Simulation summary

According to r2SCAN, the (0001) face of rhombohedral strontium arsenate (Sr3(AsO4)2) [R-3m] (Sr-terminated, with 3 O beneath, from the bulk band edges) has an E_vac − E_CBM of -0.1 eV.

According to r2SCAN, the (Mg_B + Vac_B) complex in h-boron nitride (remark: Mg_B–v_B(-4) may not be converged; Mg_B–v_B can rearrange into a lower defect; v_B(-3) may not be converged; v_B can rearrange into a lower defect) has a complex binding energy (Mg_B′ + Vac_B′′′ ⇌ (Mg_B–Vac_B)′′′′, isolated defects minus complex) of 0.35 eV.

At the RPA+ on r2SCAN's orbitals level, diffusion of interstitial nickel in monoclinic zirconium dioxide (2+ charge state) (remark: At the highest saddle the closed shell isn't the lowest electronic state; If the spin changes on the way, to 2 unpaired electrons, the barrier in r2SCAN could be as low as 3.06 eV; If the spin changes on the way, to 2 unpaired electrons, the barrier in HSE06 could be as low as 2.79 eV; this method missed its lab check) shows a (1 0 0) in-plane migration barrier of 3.66 eV.

At the r2SCAN with HSE06 band edges level, a N_i center in hexagonal magnesium cyanamide (MgCN2) [P6_3/mmc] shows a (2-/3-) level relative to the valence band maximum of 4.17 eV and a (2-/3-) level's depth below the conduction band minimum of 0.80 eV.

According to HSE06, the (010) face of monoclinic tantalum vanadium oxide (TaVO4) [P2/c] (terminated by 2 O, with V beneath, from the bulk band edges) has a valence band maximum below the vacuum level of 6.5 eV.

At the r2SCAN with HSE06 band edges level, a Vac_O center in triclinic bismuth gallium oxide (Bi25GaO39) [P1] (position 1a, x/a = 0.97, y/b = 0.59, z/c = 0.1) (remark: further charges may be stable) shows an emission FWHM at 300 K for hole capture in charge state 0 of 0.55 eV.

At the r2SCAN level, aluminum dissolved at low concentration in tetragonal scandium zirconium nitride (ScZrN2) [P4/mmm] (remark: it replaces Sc) shows a solution energy at the solubility limit of 1.67 eV and a solute-induced volume change of -4.5 Å³ per solute atom.

According to r2SCAN, the (10-11) face of trigonal magnesium cadmium oxide (Mg2CdO3) [P-3m1] (terminated by half a plane of O, with Cd beneath and, on the other side, terminated by half a plane of O, with Mg, O and Mg beneath) has an average surface energy of 1.29 J m⁻², an occupied surface-state level above the bulk VBM of 0.14 eV, a depth of empty surface states below the conduction band minimum of 0.66 eV and a tensile surface stress averaged over both faces and all in-plane directions of 2.0 N/m.

According to r2SCAN+rVV10 with HSE06 band edges, a Vac_Te center in trigonal tellurium (remark: further charges may be stable) has a no-phonon line energy for electron trapping by the defect in charge state 0 of 0.36 eV, a d_FC (electron capture, initial charge state 0) of 0.31 eV, an avg. phonon energy (e⁻ capture at q = 0) of 10 meV, a lower-bound estimate of the Huang–Rhys parameter S for electron trapping in charge state 0 of 31.0 and a classical ΔE_b for nonradiative electron capture at charge 0 of 0.00 eV.

At the r2SCAN level, an orthorhombic Sc-Pt-Ga compound ScPtGa(100) slab [Pnma] (Sc-terminated, with Ga beneath) shows a work function φ of 2.9 eV.

According to r2SCAN, the (100) face of monoclinic zinc germanium nitride (ZnGeN2) [P2_1/c] (Zn-terminated, with N beneath) has a half the trace of the surface stress tensor (tensile positive) of -0.4 N/m.

According to r2SCAN with HSE06 band edges, Li on Hg's site in AgCuHgSiS4 [I-4] (in the growth that favours it most) has a defect formation energy E^f for a mid-gap Fermi level of 0.25 eV.

At the r2SCAN+rVV10 level, a disordered solid solution of Pt(Se1−xSx)2 (x = 0.757) [P-3m1] shows a ΔH_f of -0.4 eV atom⁻¹.

At the HSE06 level, the (Fe_Ga + Zn_Ga) complex in β-gallium(III) oxide [C2/m] shows a (2+/+) level relative to the valence band maximum of 0.32 eV, a (2+/+) level's depth below the conduction band minimum of 3.86 eV, a (+/0) level relative to the valence band maximum of 0.65 eV, a (+/0) level's depth below the conduction band minimum of 3.53 eV, a (0/-) level relative to the valence band maximum of 1.30 eV and a (0/-) level's depth below the conduction band minimum of 2.89 eV.

At the HSE06 level, O on F's site in rhombohedral YOF [R-3m] (remark: further charges may be stable) shows a (2+/+) level relative to the valence band maximum of 0.66 eV, a (2+/+) level's depth below the conduction band minimum of 5.98 eV, a (+/-) level relative to the valence band maximum of 1.62 eV and a (+/-) level's depth below the conduction band minimum of 5.02 eV.

According to r2SCAN with HSE06 band edges, vanadium on the tantalum site in monoclinic tantalum vanadium oxide (TaVO5) [P2_1/c] (4e Wyckoff site, (x, y, z) = (0.06, 0.25, 0.36)) has a N_unpaired (q = +3) of 1, a N_unpaired (q = 0) of 0.00, a N_unpaired (q = -1) of 1 and a N_unpaired (q = -2) of 2.